{"formula": "SrCdSnH₂", "sg": "P3m1", "case": "(112̄0)-oriented surface, 14.2 Å thick", "xc": "DFT (PBEsol)", "valence band maximum below the vacuum level [eV]": 4.13}